Computed values

formula & space group & method & atomic volume [Å^3/atom] \\
\hline
LuGaB₂O₆ & R3̄ & TM & 10.0 \\